Compound  Space group  System  Theory  Result
PbSnSe₂ (lead tin selenide)  P4/nmm  (100) surface plane, 4.3 Å film  PBE  E_vac − E_CBM 3.43 eV
LiNiO2  C2/m  (100) surface, 4.7 Å film  PET-OMat-S (machine-learned potential)  specific surface energy 1.12 J m⁻²